Computed values

AuHS (Aem2) was studied in rVV10, where its enthalpy of formation equals -0.2 eV atom⁻¹.

Within r2SCAN+rVV10, neutral interstitial lead in rhombohedral K2PbCr2O8 (R-3m) (pure-element reservoirs, 26-atom supercell) is found to have an E_f of 4.9 eV.

Within optB88-vdW, the (100) surface of MgHfZn (P4/nmm) (4.8 Å film) is found to have an electron work function of 3.6 eV.

Within DFT-HSE06, a (11-20)-oriented surface of rhombohedral Mg2Cd3SeTe4 (R3m) (film thickness 9.0 Å) is found to have an E_vac − E_VBM of 6.1 eV.

Within HSE06+D3(BJ), a two-dimensional crystal of monoclinic UB2O6 (C2) (3L) is found to have a computed bandgap energy of 4.7 eV.

B2 YbIn was studied in mBEEF, where its density of electronic states g(E) within roughly 0.4 eV on either side of the Fermi level equals 0.425 states/eV per atom.

Within r2SCAN+rVV10+SOC, tetragonal TaPtZn2 (P4mm) is found to have a density of electronic states g(E) within roughly 0.2 eV on either side of the Fermi level of 0.275 states/eV per atom and an average band velocity magnitude at E_F of 6.100 10⁵ m/s.

Hafnium incorporated on the scandium sublattice (9-fold site) in orthorhombic Sc5Si2Sb (Fmmm) (substituted fraction x = 1/20) was studied in r2SCAN+D3(BJ)-ATM (remark: doubtful: it includes the strain energy of another functional's geometry), where its energy of substitution equals 0.4 eV.

A (010)-oriented surface of orthorhombic HfNb2P (Cmcm) (film thickness 4.9 Å) was studied in DFT-r2SCAN, where its mean nearest-neighbor separation equals 2.580 Å, its film thickness measured between the outermost atomic centers equals 3.622 Å and its shortest nearest-neighbor distance equals 2.557 Å.

Lithium incorporated on the manganese sublattice (next to 4 Co and 4 Mn) in cubic Mn2CoAl (F-43m) (substituted fraction x = 1/16) was studied in DFT-PBEsol (remark: doubtful: the moment doesn't fit the electron count, so bands are partly filled on this k-mesh), where its net μ_spin per cell equals 10.22 μB and its largest local magnetic moment (spin contribution) equals 2.462 μB.

The (110) surface of CaV3O8 (C2/m) (9.3 Å film) was studied in LDA+U, where its magnetic moment equals 0.1 μB per atom.

Nickel incorporated on the copper sublattice in monoclinic Co3CuAl4 (P2/m) (substituted fraction x = 1/4) was studied in DFT-HSE06, where its density of electronic states g(E) within roughly 0.4 eV on either side of the Fermi level equals 0.277 states/eV per atom.

Within DFT-HSE06, tetragonal Zr3Ti2Zn (P4/mmm) (remark: doubtful: it includes the strain energy of another functional's geometry) is found to have an enthalpy of formation of 0.0 eV atom⁻¹.

A neutral U-on-Ni antisite (6-fold site) in UNi5 (F-43m) (24-atom cell) was studied in DFT (LDA), where its computed energy gap between occupied and unoccupied states equals 0.000 eV.

monoclinic Y5Ir3 (Cc) was studied in rev-vdW-DF2, where its density of electronic states g(E) within roughly 0.4 eV on either side of the Fermi level equals 0.708 states/eV per atom.

orthorhombic BaPb4Te5 (Immm) was studied in DFT-PBEsol, where its average volume per atom equals 35 A^3/atom.

Within DFT-r2SCAN, a neutral scandium vacancy (next to 2 S and 4 Se) in tetragonal ordered ScSe0.8S0.2 (I4/m) (pure-element reservoirs, 30-atom supercell) is found to have an E_f of 0.8 eV.

The (11-20) surface of SrZn3 (R-3m) (4.3 Å film) was studied in r2SCAN+SOC, where its density of electronic states g(E) within roughly 0.2 eV on either side of the Fermi level equals 0.791 states/eV per atom.

Within DFT (LDA), a neutral Rb vacancy in RbK2I3 (P-3m1) (24-atom cell) (remark: doubtful: the moment doesn't fit the electron count, so bands are partly filled on this k-mesh) is found to have a net μ_spin per cell of 0.609 μB and a largest local magnetic moment (spin contribution) of 0.068 μB.

Within DFT-r2SCAN, a (101)-oriented surface of tetragonal Ta4CoP (P4/mcc) (film thickness 5.7 Å) is found to have a computed bandgap energy of 0.0 eV.

tetragonal Ti4AuZn (P4/mmm) was studied in DFT-r2SCAN, where its enthalpy of formation equals -0.3 eV atom⁻¹.

A (001)-oriented surface of orthorhombic Ag4Cu (Cmcm) (film thickness 4.0 Å) was studied in DFT-HSE06, where its computed bandgap energy equals 0.0 eV.

hexagonal ordered InTe0.5Se0.5 (P6_3mc) was studied in HSE06+D3, where its computed smallest valence-to-conduction band gap at the same k-point equals 0.948 eV and its hole conductivity effective mass (directional harmonic mean) equals 0.250 m_0.

Ga substituting for Zn in ZnBF5 (C2/c) (1 in 4) was studied in DFT-HSE06, where its energy of substitution equals 1.8 eV.

monoclinic Sr2Ru3O8 (C2/m) was studied in HSE03, where its largest local magnetic moment (spin contribution) equals 1.388 μB.

triclinic AgAu3Hg4Se3S (P1) was studied in DFT-r2SCAN (remark: doubtful: it relaxed to a cell whose proportions differ from the given one's by over 8%), where its enthalpy of formation equals -0.1 eV atom⁻¹.

A neutral phosphorus vacancy in triclinic MgMnVP2O8F2 (P-1) (periodic cell with 30 atoms) was studied in CAM-B3LYP (remark: doubtful), where its computed maximum gap around the Fermi energy equals 4.169 eV, its computed energy gap between occupied and unoccupied states equals 4.169 eV and its net μ_spin per cell equals 7 μB.

Calcium incorporated on the tin sublattice in tetragonal SnS2 (I4_1/amd) (substituted fraction x = 1/8) was studied in DFT-HSE06 (remark: doubtful: it includes the strain energy of another functional's geometry), where its energy of substitution equals 0.2 eV.

A (100)-oriented surface of orthorhombic ordered In0.2Ga0.8Sb (Imm2) (film thickness 8.8 Å) was studied in DFT-r2SCAN, where its surface energy equals 0.5 J m-2.

Molybdenum incorporated on the vanadium sublattice in trigonal Zr2VCN2 (P3m1) (substituted fraction x = 1/4) was studied in DFT-PBEsol, where its energy of substitution equals 1.0 eV.

Palladium incorporated on the iridium sublattice in rhombohedral La2Ir3Ga (R-3m) (substituted fraction x = 1/12) was studied in DFT-PBEsol, where its energy of substitution equals -0.3 eV.

The (010) surface of RuIrCo4 (Amm2) (7.8 Å film) was studied in DFT-PBEsol, where its computed bandgap energy equals 0.0 eV.